{"formula": "GaIn₂Sb₃", "sg": "#21", "xc": "MACE-MPA-0 (machine-learned potential)", "formation energy from the elements [eV per atom]": -0.13}
{"formula": "Lu₂MgS₄ thiospinel", "case": "initial structure: Fd-3m", "xc": "DFT-PBEsol", "formation energy from the elements [eV per atom]": -1.93}
{"formula": "ordered In₀.₅Al₀.₅Bi", "sg": "#166", "xc": "MACE-MPA-0 (machine-learned potential)", "formation energy from the elements [eV per atom]": 0.11}
{"formula": "Hf₂In₂O₇", "sg": "#12", "xc": "DFT (LDA)", "formation energy from the elements [eV per atom]": -2.82}
{"formula": "CoNiSi4", "sg": "P4/mmm", "xc": "DFT-r2SCAN", "remark": "doubtful: it includes the strain energy of another functional's geometry", "formation energy from the elements [eV per atom]": -0.42}
{"formula": "Ti₃Zr₄HfSi₈", "sg": "#6", "xc": "LAK", "remark": "doubtful: it includes the strain energy of another functional's geometry", "formation energy from the elements [eV per atom]": -0.80}
{"formula": "Ti2Cl3I3", "sg": "Amm2", "xc": "PET-OMat-S (machine-learned potential)", "remark": "doubtful: it includes the strain energy of another functional's geometry", "formation energy from the elements [eV per atom]": -1.37}
{"formula": "β-magnesium arsenide", "xc": "vdW-DF-C09", "formation energy from the elements [eV per atom]": -0.65, "observed": "Mg3As2 (phase not stated): formation enthalpy -440 kJ/mol (298 K, Knudsen effusion mass spectrometry)"}
{"formula": "Ta6PtAl", "sg": "Pm-3", "xc": "DFT-PBEsol", "formation energy from the elements [eV per atom]": -0.29}
{"formula": "TiSeTe", "sg": "#187", "xc": "rev-vdW-DF2", "formation energy from the elements [eV per atom]": -0.79}
{"formula": "ordered Zr₀.₅Ti₀.₅Ge", "sg": "#51", "xc": "DFT-PBEsol", "formation energy from the elements [eV per atom]": -0.59}
{"formula": "SbAsNb₂O₈", "sg": "#1", "xc": "DFT (LDA)", "formation energy from the elements [eV per atom]": -2.36}